First-principles data

- rhombohedral Ag3Al4 (space group R-3m, no. 166), (0001)-oriented surface, d_slab = 15.2 Å: MACE-MPA-0 (machine-learned potential) surface energy 0.74 J/m2
- tetragonal Nb3Ru5B2 (space group P4/mbm, no. 127), neutral Nb monovacancy (8-fold site), 40-atom supercell, referenced to the pure elements: MACE-MPA-0 (machine-learned potential) formation energy 2.42 eV
- triclinic La2W2O9 (space group P-1, no. 2), substitutional Ag impurity at the W site (5-fold site), on 1 of 4 sublattice sites: optB86b-vdW net spin moment of the cell 1 μB, largest spin moment on one atom 0.525 μB
- ScNi2Ge2 (space group I4/mmm), (100) surface, 3.9 Å film: vdW-DF-C09 (remark: doubtful: it includes the strain energy of another functional's geometry) surface energy 1.76 J/m2